crystal & symmetry & functional & lowest zone-center optical phonon frequency (negative if imaginary) [1/cm] \\
\hline
Y2PtAg & Fm-3m & LDA & 54.06 \\